Computed values

[r2SCAN+rVV10] BaCaPd (Pmma): interband ε2 (3 eV) = 6.9, interband ε2 (5 eV) = 3.0
[r²SCAN] MgGa2Ge (P4/mmm): interband ε2 (3 eV) = 13, interband ε2 (5 eV) = 2.9
[r²SCAN] orthorhombic Sr3IrGa (Pmmn): interband ε2 (0.5 eV) = 41, interband ε2 (0.75 eV) = 24, interband ε2 (1 eV) = 23, interband ε2 (1.25 eV) = 19, interband ε2 (1.5 eV) = 15, interband ε2 (2 eV) = 8.5
[r²SCAN] tetragonal Ba2In4Ga3Sn (P-4m2): interband ε2 (3 eV) = 15, interband ε2 (5 eV) = 4.6
[r²SCAN] tetragonal Y2ScCu3Ga4 (P-4m2): interband ε2 (3 eV) = 10, interband ε2 (5 eV) = 8.0
[r²SCAN] Y3Ni3Ga8 (C2/m): interband ε2 (3 eV) = 17, interband ε2 (5 eV) = 9.0
[r²SCAN] cubic PrNi4Cd (F-43m): interband ε2 (3 eV) = 11, interband ε2 (5 eV) = 9.5
[r²SCAN] cubic RhPdZnGa (F-43m): interband ε2 (0.5 eV) = 32, interband ε2 (0.75 eV) = 24, interband ε2 (1 eV) = 17, interband ε2 (1.25 eV) = 14, interband ε2 (1.5 eV) = 13, interband ε2 (2 eV) = 13